Computed values

Formula  Symmetry  Method  Magnetization M [μ_B/atom]
Ce(CO3)(OH)2  P21  r2SCAN+rVV10  0.0
intermetallic HfPd7  Fm-3m, no. 225  r²SCAN  0.0
titanium copper silicide (TiCuSi)  P4/nmm, no. 129  r²SCAN  0.0
Cu2Pd8GaRh2Te20Cl3  P-3m1, no. 164  r2SCAN+rVV10  0.0
scandium vanadium oxide (Sc3VO)  P4/mmm, no. 123  r²SCAN  0.0
W2O5(SO4)  P2_1/c, no. 14  HSE06+D3  0.0
calcium zirconium antimonide (CaZrSb2)  P-3m1, no. 164  r²SCAN  0.0
UNTe  P4/nmm, no. 129  r²SCAN  0.7